DFT results

formula & system & theory & remark & result \\
\hline
N-terminated ε-TaN(10$\bar{1}$1) with one Ta atom 0.9 Å below the surface replaced by Mg & - & rev-vdW-DF2 & this method missed its lab check on pure metals & substitution energy (Mg taken from solid Mg, Ta returned to solid Ta) 0.77 eV; segregation energy (from the like site 3.3 Å deep, negative if this site is favored) -1.13 eV \\
silicon (100) surface in the 2×1 reconstruction with one hydrogen atom bonded to each dimer atom & Cl atom (in Cl2Sb; bonded to Sb; one of 2 alike) of the adsorbed product of the step Si-H* + SbCl3 → Si-SbCl2* + HCl, adsorption density 0.85 nm⁻² & HSE06 ΔSCF on r2SCAN+rVV10 geometries & its lab check passed, but had no case like this; the product may have lower forms; less sure, as electrons probably drifted into a level that the hole pulls down & core-level Cl 2p3/2 binding energy (from the vacuum level of the adsorbate-free surface, calibrated to one measured line) 203.64 eV \\